First-principles data

Compound; Symmetry; Method; Elastic stiffness C11 [GPa]; Elastic stiffness C12 [GPa]; Elastic stiffness C13 [GPa]; Elastic stiffness C22 [GPa]; Elastic stiffness C23 [GPa]; Elastic stiffness C33 [GPa]
orthorhombic Gd2 In1 Ni2; Cmmm; r2SCAN; 113; 68.0; 68.2; 124; 53.3; 112